Within r2SCAN, orthorhombic Al6Ca5O14 (space group #36) is found to have a VB1–VB2 splitting of 0.00 eV.